Simulation summary

DFT (r2SCAN) predicts that Sr2Rh4Sb3 (Cmce) has a worst-axis ρ_0λ of 29.0 ×10⁻¹⁶ Ω m². DFT (r2SCAN) predicts that Zr2Rh3Al (P63/mmc) has a worst-axis ρ_0λ of 19.9 ×10⁻¹⁶ Ω m².